DFT results

When Al2TiO5 (Pnnm) (+3% biaxial strain in the (010) plane) is calculated with WC (remark: doubtful), the direction-averaged hole mass mh (harmonic mean) is 3.175 m₀.

We ran TASK on triclinic Br6 Pd1 S2 (P-1) (at 8 GPa) (remark: doubtful) and found that its direction-averaged hole mass mh (harmonic mean) is 0.470 m₀.

When Cd3ZnS2Te2 (P3m1) is calculated with r²SCAN, the direction-averaged hole mass mh (harmonic mean) is 0.317 m₀, the Hill shear modulus is 17.23 GPa, the VRH Young's modulus is 46.49 GPa, the elastic tensor component C11 is 76.10 GPa and the elastic tensor component C12 is 40.23 GPa.

When CAtN (R3m) (on the lattice of CIN) is calculated with TASK (remark: doubtful), the direction-averaged hole mass mh (harmonic mean) is 1.388 m₀.

When monoclinic Al8 C2 O1 S7 (Cm) is calculated with MS-PBEl (remark: doubtful), the direction-averaged hole mass mh (harmonic mean) is 1.248 m₀.

We ran HISS on CsMnBr3 (P63/mmc) (-2% biaxial strain in the (0001) plane) (remark: not the ground state; doubtful) and found that its direction-averaged hole mass mh (harmonic mean) is 0.871 m₀.

When monoclinic benzene (C6H6) is calculated with r2SCAN+D3(BJ) (remark: doubtful), the direction-averaged hole mass mh (harmonic mean) is 2.536 m₀.

We ran GGA-PBEsol on cubic O7 Si2 Y2 (Fd-3m) (-1% uniaxial strain along [110]) (remark: doubtful) and found that its direction-averaged hole mass mh (harmonic mean) is 1.459 m₀.